Calculated properties

## Ba2SrLu4O9 (#146)
hybrid DFT (HSE06) results
remark: doubtful: it includes the strain energy of another functional's geometry
energy relative to the composition-weighted average of Ba3Lu4O9 and Sr3Lu4O9 in their R3 forms: -10.40 meV per atom